Calculated properties

[GGA-PBE] delta′-niobium nitride, atoms initially in the NiAs-type arrangement: enthalpy of formation = -1.01 eV per atom; vs observed: NbN (hexagonal): formation enthalpy = -55.9 kcal/mol (298 K)
[SevenNet-0 (machine-learned potential)] HfTa2V4N7 in C2/m: enthalpy of formation = -1.14 eV per atom
[r²SCAN+rVV10] Sn3ZnO4 in Pmm2 (remark: doubtful: it includes the strain energy of another functional's geometry): enthalpy of formation = -1.41 eV per atom
[WC] BiO2 in Fm-3m (remark: doubtful: it includes the strain energy of another functional's geometry): enthalpy of formation = -0.94 eV per atom